formula & case & theory & remark & result \\
\hline
amorphous Al2O3 surface with an OH density of 7.2 nm⁻² & reaction O-H* + MoOCl4 → O-MoOCl3* + HCl, 10 Pa gas pressure, 1.11 nm² cell & transition-state theory on rev-vdW-DF2//r²SCAN+rVV10 & not checked against measurements; one patch of a glass that a learned potential made; other bonds change too; the slab has a lower form & Ea,des of the gaseous product at 250 °C (Arrhenius) 0.36 eV; log10 of the desorption rate constant of the gaseous product in s⁻¹ at 250 °C 11.0 \\
hydroxylated m-ZrO2(-111) slab carrying 4.5 bridging OH per nm² & reaction [C4H9S]* + MoCl5 → Cl* + [C4H9S]MoCl4 at a full inhibitor layer of butanethiol (bound by BuSH + OH* → C4H9S* + H2O; 3.0 per nm²), less one molecule per cell,, 10 Pa gas pressure, 1.33 nm² cell & transition-state theory on rev-vdW-DF2//r²SCAN+rVV10 & not checked against measurements; in the adsorbed product the ligand only bridges to the surface; with estimated vibrations & Ea,des of the gaseous product at 400 °C (Arrhenius) 1.49 eV; log10 of the desorption rate constant of the gaseous product in s⁻¹ at 400 °C 8.4 \\
methylated amorphous SiO2 (a model of SiOCH), with 2.8 Si-CH3 and 1.4 OH per nm², carrying the product of O-H* + Ru(dmbd)(CO)3 → O-Ru(CO)3(dmbd·H)* & reaction Ru(CO)3(dmbd·H)* + H2 → RuH(CO)3* + dmbd·H2, 10 Pa gas pressure, 1.45 nm² cell & transition-state theory on HSE06-D3(BJ)//r²SCAN+rVV10 & not checked against measurements; one patch of a glass that a learned potential made; the slab may have a lower form & Ea,des of the gaseous product at 250 °C (Arrhenius) 0.66 eV; log10 of the desorption rate constant of the gaseous product in s⁻¹ at 250 °C 10.9 \\
TiN(111) with a full monolayer of O at the next-layer N lattice sites and 1/3 ML H bonded to O & reaction O-H* + WF6 → O-WF5* + HF, 10 Pa gas pressure, 0.93 nm² cell & transition-state theory on optB88-vdW//r²SCAN+rVV10 & not checked against measurements & Ea,des of the gaseous product at 250 °C (Arrhenius) 0.20 eV; log10 of the desorption rate constant of the gaseous product in s⁻¹ at 250 °C 12.4 \\
amorphous TiO2 surface with an OH density of 4.1 nm⁻² & reaction O-H* + Hf(NMe2)4 → O-Hf(NMe2)3* + HNMe2 (Hf(NMe2)4 = tetrakis(dimethylamido)hafnium) at a full inhibitor layer of acetic acid (bound by AcOH + OH* → C2H3O2* + H2O; 4.1 per nm²), less one molecule per cell,, 10 Pa gas pressure, 1.46 nm² cell & transition-state theory on optB88-vdW//r²SCAN+rVV10 & not checked against measurements; one patch of a glass that a learned potential made; with estimated vibrations & Ea,des of the gaseous product at 250 °C (Arrhenius) 0.62 eV; log10 of the desorption rate constant of the gaseous product in s⁻¹ at 250 °C 12.0 \\
amorphous Si3N4 with surface densities of 4.3 NH2 and 4.3 NH per nm² & reaction N-H* + Hf(MeCp)2Me2 → N-Hf(MeCp)2Me* + CH4 (Hf(MeCp)2Me2 = dimethylbis(methylcyclopentadienyl)hafnium), 10 Pa gas pressure, 2.33 nm² cell & transition-state theory on r²SCAN+rVV10 & not checked against measurements; its edge-sharing tetrahedra may be unusually reactive; one patch of a glass that a learned potential made; the slab has a lower form & Ea,des of the gaseous product at 250 °C (Arrhenius) 0.10 eV; log10 of the frequency factor for desorption of the gaseous product in s⁻¹ at 250 °C 13.5; log10 of the desorption rate constant of the gaseous product in s⁻¹ at 250 °C 12.5 \\
amorphous HfO2 surface with an OH density of 6.7 nm⁻² & reaction OH* + toluidine → C7H8N* + H2O (toluidine = p-toluidine), 10 Pa gas pressure, 1.19 nm² cell & transition-state theory on HSE06-D3(BJ)//r²SCAN+rVV10 & not checked against measurements; one patch of a glass that a learned potential made; with estimated vibrations & Ea,des of the gaseous product at 250 °C (Arrhenius) 0.85 eV; log10 of the desorption rate constant of the gaseous product in s⁻¹ at 250 °C 8.4 \\
clean copper (111) surface & reaction [CH3S]* + Ru(tmm)(CO)3 → [CH3S]Ru(tmm)(CO)2* + CO (Ru(tmm)(CO)3 = tricarbonyl(trimethylenemethane)ruthenium) at a full inhibitor layer of methanethiol (bound by MeSH → CH3S* + ½ H2; 6.1 per nm²), less one molecule per cell,, 10 Pa gas pressure, 1.48 nm² cell & transition-state theory on r²SCAN+rVV10 & not checked against measurements; the separated products may be too high; with estimated vibrations & Ea,des of the gaseous product at 250 °C (Arrhenius) 0.99 eV; log10 of the frequency factor for desorption of the gaseous product in s⁻¹ at 250 °C 14.0; log10 of the desorption rate constant of the gaseous product in s⁻¹ at 250 °C 4.5 \\
Cu2O(100) surface bearing 5.6 bridging OH groups per nm², representing the native oxide of copper & reaction C4H10O3P* + H2 → BuPO3H2 + H* at a full inhibitor layer of butylphosphonic acid (bound by BuPO3H2 + OH* → PC4H10O3* + H2O; 5.6 per nm²), 10 Pa gas pressure, 1.43 nm² cell & transition-state theory on optB88-vdW//r²SCAN+rVV10 & r2SCAN+rVV10 missed its lab check on layers' densities and losses & Ea,des of the gaseous product at 250 °C (Arrhenius) 0.99 eV; log10 of the desorption rate constant of the gaseous product in s⁻¹ at 250 °C 11.6 \\
amorphous Ta2O5 surface with an OH density of 4.7 nm⁻² & reaction O-H* + MoOF4 → O-MoOF3* + HF, 10 Pa gas pressure, 1.27 nm² cell & transition-state theory on HSE06-D3(BJ)//r²SCAN+rVV10 & not checked against measurements; one patch of a glass that a learned potential made; the slab has a lower form; with estimated vibrations & Ea,des of the gaseous product at 250 °C (Arrhenius) 0.63 eV; log10 of the desorption rate constant of the gaseous product in s⁻¹ at 250 °C 11.3 \\
hydroxylated hexagonal La2O3(0001) slab with a surface OH concentration of 10.0 nm⁻² & reaction O-H* + SiMe3(NMe2) → O-SiMe3* + HNMe2 (SiMe3(NMe2) = (dimethylamino)trimethylsilane), 10 Pa gas pressure, 1.20 nm² cell & transition-state theory on rev-vdW-DF2//r²SCAN+rVV10 & not checked against measurements; the slab has a lower form; the surface has many forms, and lower ones may exist & Ea,des of the gaseous product at 250 °C (Arrhenius) 0.51 eV; log10 of the desorption rate constant of the gaseous product in s⁻¹ at 250 °C 11.4 \\
wurtzite CoO(0001) with 5.7 bridging OH per nm² (a model of cobalt's native oxide) & reaction Ru(EtCp)2 → C14H17Ru* + H* (by C-H scission, and then H2O leaves to the gas; Ru(EtCp)2 = bis(ethylcyclopentadienyl)ruthenium) at a full inhibitor layer of aniline (bound by aniline + OH* → C6H6N* + H2O; 3.6 per nm²), less one molecule per cell,, 1.40 nm² cell, gas at 10 Pa & transition-state theory on r²SCAN+rVV10 & not checked against measurements; other bonds change too; the reference layer relaxed to a lower form; with estimated vibrations & Ea,des of the gaseous product at 250 °C (Arrhenius) 1.31 eV; log10 of the frequency factor for desorption of the gaseous product in s⁻¹ at 250 °C 17.1; log10 of the desorption rate constant of the gaseous product in s⁻¹ at 250 °C 4.5 \\
bare Mo(110) & reaction C3H10NSi* + H2 → C3H11NSi + H* at a full inhibitor layer of hexamethyldisilazane (bound by SiMe3(NHSiMe3) → SiC3H10N* + SiC3H9*; 1.3 per nm²), 1.54 nm² cell, gas at 10 Pa & transition-state theory on r²SCAN+rVV10 & this method missed its lab check on layers' densities and losses & Ea,des of the gaseous product at 250 °C (Arrhenius) 1.18 eV; log10 of the frequency factor for desorption of the gaseous product in s⁻¹ at 250 °C 18.0; log10 of the desorption rate constant of the gaseous product in s⁻¹ at 250 °C 6.7 \\